According to PBEsol, pyrochlore Lu2O7Ru2 has a magnetic moment of 0.07 μ_B/atom.
At the rMS-RPBEl level, Al4CoFe3 [#123] shows a magnetic moment of 0.22 μ_B/atom.
According to HSE06, Al2Co2Ni [#160] has a magnetic moment of 0.77 μ_B/atom.
At the r²SCAN+rVV10 level, H4NiO2I2 [Pmna] (at 2.5 GPa) shows a magnetic moment of 0.22 μ_B/atom.